First-principles data

r²SCAN+rVV10 run on LaSCl (P4/nmm) finished: conduction-band effective mass = 1.60 m₀
r²SCAN+U+rVV10 run on monoclinic Fe2TlLiBr8 (C2/m) finished: conduction-band effective mass = 28.00 m₀
r²SCAN+rVV10 run on K3AlS3 (C2/m) finished: conduction-band effective mass = 0.40 m₀
r²SCAN+rVV10 run on orthorhombic AlInBa2Te5 (Cmc21) finished: conduction-band effective mass = 0.81 m₀
r²SCAN+rVV10 run on rhombohedral CuK2Cs3P2 (R-3m) finished: conduction-band effective mass = 0.52 m₀
r²SCAN+rVV10 run on C15H15NO (P21) finished: conduction-band effective mass = 4.50 m₀
DFT (r2SCAN) run on tetragonal BeZnGe2N4 (I-4) finished: conduction-band effective mass = 0.27 m₀
DFT (r2SCAN) run on cubic ordered LaIn0.125Al0.875O3 (Pm-3m) finished: conduction-band effective mass = 0.62 m₀
DFT (r2SCAN) run on cubic Gd2SrO4 (Fd-3m) finished: conduction-band effective mass = 0.48 m₀
DFT (r2SCAN) run on trigonal Rh2CaP2 (P3221) finished: conduction-band effective mass = 0.48 m₀
DFT (r2SCAN) run on LaCuF5 (C2/c) finished: conduction-band effective mass = 23.00 m₀
r²SCAN+U+rVV10 run on monoclinic cesium hexabromotungstate(V) (C2/c) finished: conduction-band effective mass = 2.90 m₀
DFT (r2SCAN) run on hexagonal Pb7Br2F12 (P-6) finished: conduction-band effective mass = 1.50 m₀
DFT (r2SCAN) run on KEr(SO4)2 (P21/c) finished: conduction-band effective mass = 3.40 m₀
r²SCAN+U run on Na2FeGeCl6 (P1) finished: conduction-band effective mass = 5.80 m₀
r²SCAN+rVV10 run on C14H10Cl2N4 (C2/c) finished: conduction-band effective mass = 4.90 m₀
r²SCAN+rVV10 run on C4H6CdN8S2 (P21/c) finished: conduction-band effective mass = 5.00 m₀
DFT (r2SCAN) run on monoclinic NpUO5 (C2/c) finished: conduction-band effective mass = 4.10 m₀
r²SCAN+rVV10 run on triclinic CrPd2O6 (P-1) finished: conduction-band effective mass = 4.30 m₀
r²SCAN+rVV10 run on monoclinic Er2DyLi3Te6 (C2/m) finished: conduction-band effective mass = 0.39 m₀
r²SCAN+rVV10 run on SeO2 (P42/mbc) finished: conduction-band effective mass = 0.73 m₀
DFT (r2SCAN) run on monoclinic HfFeKS3 (P21/m) finished: conduction-band effective mass = 0.77 m₀
DFT (r2SCAN) run on tetragonal WIn2O6 (P42/mnm) finished: conduction-band effective mass = 0.65 m₀
DFT (r2SCAN) run on CuFe2S4 (R3m) finished: conduction-band effective mass = 2.70 m₀
r²SCAN+rVV10 run on monoclinic NbLiI6 (C2/m) finished: conduction-band effective mass = 1.20 m₀
DFT (r2SCAN) run on orthorhombic ordered Sn0.5Ge0.5O2 (Cmmm) finished: conduction-band effective mass = 0.23 m₀
r²SCAN+rVV10 run on triclinic C12H13ClN2OS (P-1) finished: conduction-band effective mass = 14.00 m₀
DFT (r2SCAN) run on monoclinic CrSrN2 (P21/c) finished: conduction-band effective mass = 1.50 m₀
DFT (r2SCAN) run on Ca2SiO4 (P21/m) finished: conduction-band effective mass = 0.58 m₀
DFT (r2SCAN) run on monoclinic Gd3ONSe2 (C2/m) finished: conduction-band effective mass = 1.10 m₀
r²SCAN+rVV10 run on triclinic C18H12CrN3O2 (P-1) finished: conduction-band effective mass = 9.00 m₀
DFT (r2SCAN) run on monoclinic BiYO3 (C2/m) finished: conduction-band effective mass = 0.77 m₀